Calculated properties

substitutional Cl at the O site in amorphous InGaZnO4 quenched at 270 K/ps, at an O site originally bonded to Ga at 1.90 Å, Ga at 2.04 Å, In at 2.12 Å, In at 2.30 Å | DD-PBE0 (remark: a learned potential made the glass; not checked against measurements; one site in one model; includes a lasting rearrangement of the glass) | energy change on filling the oxygen vacancy from ½Cl2 (charge 0 before and +1 after, Fermi level at the conduction band edge, negative if favourable): -1.29 eV | energy change on filling the oxygen vacancy from ½Cl2 (charge +2 before and +1 after, Fermi level at the conduction band edge, negative if favourable): -0.86 eV
F on O's site in amorphous In-Ga-Zn oxide (In:Ga:Zn = 5:1:6), at an O site originally bonded to In at 2.03 Å, Zn at 2.05 Å, In at 2.09 Å, Zn at 2.44 Å | HISS (remark: a learned potential made the glass; not checked against measurements; one site in one model) | energy change on filling the oxygen vacancy from ½F2 (charge 0 before and +1 after, Fermi level at the conduction band edge, negative if favourable): -4.04 eV | energy change on filling the oxygen vacancy from ½F2 (charge +2 before and +1 after, Fermi level at the conduction band edge, negative if favourable): -4.78 eV
F-doped amorphous In-Zn-O (one F_O, In:Zn = 1:5), at an O site originally bonded to Zn at 1.94 Å, Zn at 1.94 Å, Zn at 2.03 Å, Zn at 2.14 Å | r²SCAN (remark: a learned potential made the glass; not checked against measurements; one site in one model) | energy change on filling the oxygen vacancy from ½F2 (charge 0 before and +1 after, Fermi level at the conduction band edge, negative if favourable): -5.14 eV | energy change on filling the oxygen vacancy from ½F2 (charge +2 before and +1 after, Fermi level at the conduction band edge, negative if favourable): -4.04 eV
fluorine substituting for oxygen in amorphous indium gallium zinc oxide (In:Ga:Zn = 2:3:1), at an O site originally bonded to In at 2.05 Å, In at 2.08 Å, In at 2.11 Å | r²SCAN (remark: a learned potential made the glass; not checked against measurements; one site in one model) | energy change on filling the oxygen vacancy from ½F2 (charge 0 before and +1 after, Fermi level at the conduction band edge, negative if favourable): -4.71 eV | energy change on filling the oxygen vacancy from ½F2 (charge +2 before and +1 after, Fermi level at the conduction band edge, negative if favourable): -4.42 eV
N on O's site in amorphous Ga-Zn oxide (Ga:Zn = 1:5), at an O site originally bonded to Ga at 1.81 Å, Zn at 1.86 Å, Zn at 1.92 Å | HSE06 (relaxed in HSE06) (remark: a learned potential made the glass; not checked against measurements, and a related check on crystals missed; one site in one model) | energy change on filling the oxygen vacancy from ½N2 (charge 0 before and -1 after, Fermi level at the conduction band edge, negative if favourable): 0.53 eV | energy change on filling the oxygen vacancy from ½N2 (charge +2 before and -1 after, Fermi level at the conduction band edge, negative if favourable): 0.43 eV
F on O's site in amorphous In-Ga oxide (In:Ga = 3:1), at an O site originally bonded to Ga at 1.82 Å, In at 2.23 Å, In at 2.24 Å | HSE (remark: a learned potential made the glass; not checked against measurements; one site in one model) | energy change on filling the oxygen vacancy from ½F2 (charge 0 before and +1 after, Fermi level at the conduction band edge, negative if favourable): -4.50 eV | energy change on filling the oxygen vacancy from ½F2 (charge +2 before and +1 after, Fermi level at the conduction band edge, negative if favourable): -4.62 eV
substitutional N at the O site in amorphous Ga2O3, at an O site originally bonded to Ga at 1.85 Å, Ga at 1.85 Å, Ga at 1.96 Å | HSE06 (relaxed in HSE06) (remark: a learned potential made the glass; not checked against measurements, and a related check on crystals missed; one site in one model) | energy change on filling the oxygen vacancy from ½N2 (charge 0 before and -1 after, Fermi level at the conduction band edge, negative if favourable): 0.14 eV | energy change on filling the oxygen vacancy from ½N2 (charge +2 before and -1 after, Fermi level at the conduction band edge, negative if favourable): -1.25 eV
F-doped amorphous In-Ga-O (one F_O, In:Ga = 1:2), at an O site originally bonded to Ga at 1.84 Å, Ga at 1.88 Å, In at 2.17 Å | DD-PBE0 (remark: a learned potential made the glass; not checked against measurements; one site in one model) | energy change on filling the oxygen vacancy from ½F2 (charge 0 before and +1 after, Fermi level at the conduction band edge, negative if favourable): -4.18 eV | energy change on filling the oxygen vacancy from ½F2 (charge +2 before and +1 after, Fermi level at the conduction band edge, negative if favourable): -3.64 eV